Computed values

## Ca5B4SeO14 (space group P4/mnc, no. 128)
r²SCAN results
heat of formation: -2.7 eV atom⁻¹

## Bi2S6O21 (space group P-1, no. 2)
HSE results
theoretical energy band gap: 6.0 eV

## Hf4ON (space group P21/c, no. 14)
r²SCAN results
heat of formation: -1.6 eV atom⁻¹

## TbFeO3 (terbium orthoferrite) (space group Pnma, no. 62)
r2SCAN+U results
shear modulus μ: 91 GPa
elastic modulus (E): 237 GPa